DFT results

With rVV10, we obtain for trigonal Hf2S3Te [P3m1] a bulk modulus of 36 GPa. With r2SCAN, we obtain for trigonal Mg4Zn2S3Se3 [P3m1] a bulk modulus of 59 GPa. Calculations on trigonal LuHfSbO6 [P312] with SevenNet-0+D3(BJ) (machine-learned potential) yield a bulk modulus of 150 GPa. Calculations on tetragonal TaPd [P4/mmm] with PBEsol yield a bulk modulus of 230 GPa. With PET-OMat-S (machine-learned potential), we obtain for cubic CuGaGe [F-43m] a bulk modulus of 78 GPa. Calculations on tetragonal In2Au4AsBi [I4/mmm] with PBEsol yield a bulk modulus of 87 GPa. Calculations on Ta3AlC [Cmcm] with PET-OMAD-S (machine-learned potential) yield a bulk modulus of 193 GPa. With PBEsol, we obtain for trigonal NbW3MoC5 [P3m1] a bulk modulus of 373 GPa. Calculations on tetragonal CaVMnP2 [I-4m2] with MACE-MPA-0 (machine-learned potential) (remark: doubtful: it relaxed to a cell whose proportions differ from the given one's by over 8%) yield a bulk modulus of 53 GPa. With PBEsol, we obtain for LiZr3 [Pmmn] a bulk modulus of 73 GPa. Calculations on Cd2MnSe3 [P63mc] with PBEsol (remark: not the ground state) yield a bulk modulus of 53 GPa. With MACE-MPA-0 (machine-learned potential), we obtain for Sc8Zr2ZnHg [I4/mmm] a bulk modulus of 52 GPa. With PET-OMAD-S (machine-learned potential), we obtain for monoclinic HfZr3Ge4 [Cm] a bulk modulus of 124 GPa. Calculations on tetragonal CaYIr2 [P4/mmm] with HSE06 yield a bulk modulus of 108 GPa. Calculations on orthorhombic Mg2CdZnSe4 [Amm2] with PBEsol yield a bulk modulus of 52 GPa. With MACE-MPA-0 (machine-learned potential), we obtain for VNb2CN2 [I4/mmm] a bulk modulus of 293 GPa. Calculations on tetragonal PbCd3S4 [I-42m] with PBEsol yield a bulk modulus of 54 GPa. With PBEsol, we obtain for Ta2CuCS2 [P3m1] a bulk modulus of 179 GPa. Calculations on tetragonal CaZrCu2 [P4/mmm] with SevenNet-l3i5 (machine-learned potential) yield a bulk modulus of 77 GPa. With PBEsol, we obtain for Ba2ZnTe2F2 [P-4m2] a bulk modulus of 45 GPa. With PET-OMat-S (machine-learned potential), we obtain for cubic HfRuIrAl [F-43m] a bulk modulus of 209 GPa. With HSE06, we obtain for cubic Ni3PdTl8 [Pm-3m] a bulk modulus of 60 GPa. With PBEsol, we obtain for orthorhombic Fe4GaAlSn2 [Pmmm] a bulk modulus of 182 GPa. Calculations on orthorhombic Zr3MoIr2 [Cmmm] with PBEsol yield a bulk modulus of 200 GPa. Calculations on tetragonal SrLa2Zn3 [P4/mmm] with PBEsol yield a bulk modulus of 43 GPa. With HSE06, we obtain for RhAgCu4 [F-43m] a bulk modulus of 138 GPa. With PET-OMAD-S (machine-learned potential), we obtain for InGa3P3Sb [R3m] a bulk modulus of 65 GPa. Calculations on orthorhombic CaNiC2 [Amm2] with MACE-MPA-0 (machine-learned potential) yield a bulk modulus of 109 GPa. With PET-OMAD-S (machine-learned potential), we obtain for triclinic Y4Lu2WO12 [P-1] a bulk modulus of 138 GPa. Calculations on tetragonal CdAt2 [I-42d] with PBEsol yield a bulk modulus of 9 GPa. Calculations on tetragonal Li4OBrI [I4mm] with SevenNet-l3i5 (machine-learned potential) (remark: doubtful: it relaxed to a cell whose proportions differ from the given one's by over 8%) yield a bulk modulus of 11 GPa. With PBEsol, we obtain for KLi2F3 [Immm] a bulk modulus of 53 GPa.